Computed values

## monoclinic Al2Lu4O9
r²SCAN+U ΔSCF, scaled to measurement results
est. first 4f-to-5d transition energy of Ce(III) in absorption: 3.11 eV